Calculated properties

| compound | space group | case | functional | remark | result |
|---|---|---|---|---|---|
| ordered Ba$_{0.5}$Ca$_{0.5}$GaSi | P6$_{3}$/mmc, No. 194 | neutral vacancy on the silicon sublattice, supercell of 36 atoms | PBEsol | - | density of states within about 0.4 eV of the Fermi level 0.416 states/eV per atom |
| Ca9In4 | I4/m | (101) surface, 4.9 Å film | HSE06 | - | calculated band gap 0.00 eV |
| In$_{2}$Al$_{4}$As$_{5}$Sb | P3m1, No. 156 | germanium substituting for aluminum (site 2 of 4), site fraction 1/16 | HSE06 | - | calculated gap between filled and empty levels 0.000 eV |
| ordered Hg$_{0.5}$Zn$_{0.5}$Se | P$\bar{4}$m2, No. 115 | neutral vacancy on the selenium sublattice, 32-atom cell, μ$_{i}$ = μ$_{i}$(pure element) | r2SCAN | - | defect formation energy 1.80 eV |
| Pt6AgAu3Cu4 | P1 | - | EAM (force field) | - | volume 14.3 Å³/atom |
| Al$_{6}$BP$_{7}$ | R3m, No. 160 | neutral vacancy on the phosphorus sublattice (site 4 of 7), supercell of 56 atoms | HSE06 | - | calculated gap between filled and empty levels 0.000 eV |
| (11$\bar{2}$0) Cd$_{2}$SnS$_{2}$Se surface | P3m1, No. 156 | film 4.0 angstroms in thickness | SOGGA | - | ionization energy 5.48 eV |
| BiTe (bismuth monotelluride) | P$\bar{3}$m1, No. 164 | platinum substituting for bismuth (site 2 of 3), site fraction 1/18 | r2SCAN+D3(BJ) | - | lattice constant a 4.390 Å; lattice constant c 24.41 Å; mean distance from the doped site to its 6 nearest neighbours 2.790 Å; change in volume per atom -2.130 % |
| Ba$_{2}$V$_{2}$O$_{7}$ (barium pyrovanadate) | C2/m, No. 12 | yttrium substituting for barium, doped with 25% yttrium | r2SCAN | - | lattice constant a 7.885 Å; lattice constant b 10.02 Å; lattice constant c 4.806 Å; mean distance from the doped site to its 6 nearest neighbours 2.300 Å; change in volume per atom -7.863 % |
| (100) Na$_{2}$BaSiSe$_{4}$ surface | I$\bar{4}$2m, No. 121 | film 11.1 angstroms in thickness | SCAN+rVV10 | - | calculated band gap 2.56 eV |
| Pb4CdTe5 | C2/m | (100) surface, 7.7 Å film | MACE-MPA-0 (machine-learned potential) | - | surface energy 0.31 J/m2 |
| (101) TiVAs surface | P4/nmm, No. 129 | film 9.5 angstroms in thickness | r2SCAN | - | mean distance to the nearest neighbour 2.482 Å; distance between the film's outermost nuclei 8.167 Å; shortest distance between two atoms 2.416 Å |
| CsCl-type RhIn | Pm-3m | Sb substituting for Rh, 1 in 16 | HSE06 | - | density of states within about 0.4 eV of the Fermi level 0.393 states/eV per atom |
| MnCo$_{5}$ | P4/mmm, No. 123 | - | HSE03 | - | calculated band gap 0.00 eV |
| stannite CZGSe | - | antimony substituting for germanium, site fraction 1/4 | MACE-MPA-0 (machine-learned potential) | - | substitution energy 0.82 eV |
| NbSe$_{2}$Br$_{2}$ | C2/m, No. 12 | phosphorus substituting for selenium (site 1 of 2), site fraction 1/20 | rVV10 | - | calculated gap between filled and empty levels 0.175 eV |
| (001) ScNbGe surface | P4/nmm, No. 129 | film 14.8 angstroms in thickness | HSE06 | - | calculated band gap 0.00 eV |
| Cu3Au-type Pt$_{3}$In | - | rhodium substituting for indium, site fraction 1/8 | r2SCAN | - | density of states within about 0.4 eV of the Fermi level 0.834 states/eV per atom |
| (11$\bar{2}$0) TiVC$_{2}$ surface | P6$_{3}$/mmc, No. 194 | film 6.0 angstroms in thickness | r2SCAN | - | mean distance to the nearest neighbour 1.888 Å; distance between the film's outermost nuclei 4.619 Å; shortest distance between two atoms 1.545 Å |
| Zr6PdTe2 | P-62m | - | r2SCAN | - | volume 21.9 Å³/atom |
| (10$\bar{1}$0) TiMn$_{2}$O$_{6}$ surface | P$\bar{3}$1m, No. 162 | film 16.5 angstroms in thickness | PBEsol | not the ground state | net moment 0.67 μB/atom |
| ordered CuFeCoSn$_{0.5}$Ge$_{1.5}$ | Pmm2, No. 25 | - | AM05 | doubtful: it includes the strain energy of another functional's geometry | energy of formation -0.17 eV/atom |
| In3Ga5N8 | Cm | neutral N vacancy (site 4 of 6), 32-atom cell, from the pure elements | r2SCAN+rVV10 | doubtful: it includes the strain energy of another functional's geometry | defect formation energy 2.83 eV |
| ordered Ba$_{0.5}$Sr$_{0.25}$Ca$_{0.25}$Se | P2/m, No. 10 | - | AM05 | doubtful: it includes the strain energy of another functional's geometry | energy of formation -2.00 eV/atom |
| beta1-trinickel silicide | - | bismuth substituting for silicon, site fraction 1/8 | HSE06 | - | density of states within about 0.4 eV of the Fermi level 0.307 states/eV per atom |
| Rb2Po3 | Cc | neutral Rb vacancy (site 1 of 2), 30-atom cell | HSE06 | doubtful | calculated widest gap near the Fermi level 0.498 eV; calculated gap between filled and empty levels 0.000 eV |
| (100) ScNi$_{2}$P$_{2}$ surface | I4/mmm, No. 139 | film 5.6 angstroms in thickness | r2SCAN+rVV10 | - | surface energy 1.91 J/m2 |
| NbNiSi | P4/nmm, No. 129 | - | HSE06 | doubtful: it includes the strain energy of another functional's geometry | energy of formation -0.75 eV/atom |
| Hf2CuAs4 | P-4m2 | neutral As-on-Cu antisite, 28-atom cell | PBEsol | - | density of states within about 0.4 eV of the Fermi level 0.351 states/eV per atom |
| Ni$_{2}$PdAu$_{3}$Zn$_{6}$ | I4mm, No. 107 | - | r2SCAN | - | density of states within about 0.4 eV of the Fermi level 0.351 states/eV per atom; energy of mixing from NiAu2Zn3 and NiPd2Zn3 in the P4/mmm structure -0.113 meV/atom |
| La$_{2}$Ni$_{3}$AlGe$_{4}$ | C222, No. 21 | indium substituting for germanium (site 1 of 3), site fraction 1/12 | HSE06 | - | substitution energy 0.81 eV |
| (110) Fr$_{2}$ScAgCl$_{6}$ surface | Fm$\bar{3}$m, No. 225 | film 7.3 angstroms in thickness | HSE06 | - | calculated band gap 4.76 eV |